DFT-PBE run on NpRuZn (space group Imma) finished: largest atomic moment = 3.16 μB, magnetisation = 0.73 T, size of the spin polarisation at Fermi level = 45 %, lead of parallel spins over the best other order = 27 meV per magnetic atom
DFT-r2SCAN run on Pd(BF₄)F (space group P4/n) finished: largest atomic moment = 1.34 μB, magnetisation = 0.00 T, lead of parallel spins over the best other order = -151 meV per magnetic atom
DFT-r2SCAN run on chromium monohydride (space group P6₃/mmc) finished: largest atomic moment = 2.34 μB, magnetisation = 0.00 T, size of the spin polarisation at Fermi level = 0.0 %, lead of parallel spins over the best other order = -186 meV per magnetic atom
r²SCAN+U run on molybdenum dioxide (space group Pnma) finished: largest atomic moment = 1.16 μB, magnetisation = 0.60 T, lead of parallel spins over the best other order = 30 meV per magnetic atom
DFT-r2SCAN run on Cr2TaWO8 (space group P2) finished: largest atomic moment = 2.57 μB, magnetisation = 0.64 T, lead of parallel spins over the best other order = 18 meV per magnetic atom
DFT-PBE run on Ca₂MnSbO₆ (space group P2₁/c) finished: largest atomic moment = 3.09 μB, magnetisation = 0.00 T, size of the spin polarisation at Fermi level = 0.0 %, lead of parallel spins over the best other order = -14.3 meV per magnetic atom
r²SCAN+U run on CsMnF₅ (space group Pnma) finished: largest atomic moment = 2.44 μB, magnetisation = 0.00 T, lead of parallel spins over the best other order = -5 meV per magnetic atom
DFT-r2SCAN run on CoCrO(AsO₄) (space group C2/c) finished: largest atomic moment = 2.56 μB, magnetisation = 0.00 T, lead of parallel spins over the best other order = -22 meV per magnetic atom